Calculated properties

We ran WC on Cd$_{2}$Al$_{3}$CrS$_{8}$ (space group R$\bar{3}$m) (remark: doubtful: it includes the strain energy of another functional's geometry) and found that its energy of mixing from CdCr2S4 and CdAl2S4 in the Fd-3m structure is -1.803 meV/atom.